Simulation summary

| crystal | symmetry | method | AMSET carrier mobility at a p-type doping level of 10¹⁹ cm⁻³ and T = 900 K [cm²/(V s)] |
|---|---|---|---|
| AsBeGeP | Cc | AMSET without the carriers' screening of phonons (r2SCAN's bands fitted to HSE06's, with spin-orbit coupling) | 71 |
| chalcopyrite ZGP | I$\bar{4}$2d | AMSET without the carriers' screening of phonons (r2SCAN's bands fitted to HSE06's, with spin-orbit coupling) | 47 |